Calculated properties

* HfZrTi4Mo2C6 in Pm, No. 6: PET-OMat-S (machine-learned potential) lowest optical phonon at the zone centre (negative if imaginary) 99.84 cm⁻¹